MgLaAg (space group P-62m) by HSE12 → calculated E_gap 0.0 eV
La3In2 (space group Immm), (010) surface, 11.1 Å film by DFT-HSE06 → calculated E_gap 0.0 eV
Hf2ZrTiN2 (space group Amm2), (010) face, 15.0 Å film by DFT-HSE06 → calculated E_gap 0.0 eV
Lu4In2C3At6 (space group C2/m) by r²SCAN+D3(BJ) → calculated E_gap 0.5 eV
BiTe2Cl4 (space group P-1) by GW (G₀W₀@r²SCAN) → calculated E_gap 2.5 eV
BeZn4S3Te2 (space group R3m), (11-20) surface, 3.9 Å film by DFT-r2SCAN → calculated E_gap 3.3 eV
Nb2AuC (space group R3m), (11-20) surface, 7.8 Å film by DFT-HSE06 → calculated E_gap 0.0 eV
CaHg2 (space group P6/mmm) by HSEsol → calculated E_gap 0.0 eV
Ag2CrGaF8 (space group Cmmm), (010) face, 7.6 Å film by HISS → calculated E_gap 5.3 eV
Mo3WSe6S2 (space group Cm) by evGW0@r²SCAN → calculated E_gap 1.3 eV
Ag8Sb (space group I4/mmm), (110) face, 12.3 Å film by DFT-HSE06 → calculated E_gap 0.0 eV
Ca3Ir2B (space group C2/c), (100) face, 13.4 Å film by DFT-HSE06 → calculated E_gap 0.0 eV
Hf5Fe4Pd (space group P4/mmm) by DFT-HSE06 → calculated E_gap 0.0 eV
TaCo2Ni (space group I-4m2), (100) surface, 7.2 Å film by DFT-PBEsol → calculated E_gap 0.0 eV
YCoSi (space group P4/nmm), (100) face, 5.9 Å film by BEEF-vdW → calculated E_gap 0.0 eV
Cd2ZnS3 (space group Pmn2_1), (100) face, 8.0 Å film by DFT-r2SCAN → calculated E_gap 2.3 eV
SrLa2SnO6 (space group P2_1/c), (001) face, 12.0 Å film by N12 → calculated E_gap 2.1 eV
Cu4Zn2Ge2SeS3Te4 (space group Cm) by HSE03 → calculated E_gap 0.2 eV
NiPdCuSn (space group F-43m) by DFT-r2SCAN → calculated E_gap 0.0 eV
InGaS2 (space group P2_1/m), (010) face, 11.0 Å film by rVV10 → calculated E_gap 1.2 eV
NbW4S5Se5 (space group Cm) by r²SCAN+D3(BJ) → calculated E_gap 0.0 eV
TaWMo4Al2 (space group R-3m), (11-20) face, 4.4 Å film by DFT-HSE06 → calculated E_gap 0.0 eV
V2Al3 (space group P4_132), (001) face, 8.3 Å film by r²SCAN+D3(BJ)-ATM → calculated E_gap 0.0 eV
NbNi3 (space group P6_3/mmc), (0001) face, 8.5 Å film by TASK → calculated E_gap 0.0 eV
Nb3Pd (space group Cmmm), (010) face, 8.7 Å film by r²SCAN+SOC → calculated E_gap 0.0 eV
MoPt2Si2Ge, thin (010)-oriented layer, about 9 Å thick (on the ordered crystal's own axes), with Sn for the outermost Si by HSE12s → calculated E_gap 0.0 eV
Zr2Sn2S7Se (space group Pm), sheet, 2 layers by GW (G₀W₀@PBEsol) → calculated E_gap 1.1 eV
CsRbBr2F2 (space group Cmcm) by DFT (LDA) → calculated E_gap 2.3 eV
La6Ag5Al (space group Cmmm), (100) face, 7.9 Å film by DFT-HSE06 → calculated E_gap 0.0 eV
MgHoSn (space group I4/mmm) by DFT-HSE06 → calculated E_gap 0.0 eV
Zr3Ti2N5 (space group Immm), (010) face, 8.9 Å film by HSE12s → calculated E_gap 0.0 eV
ScZr2Fe (space group Pnma), (100) face, 9.4 Å film by DFT-HSE06 → calculated E_gap 0.0 eV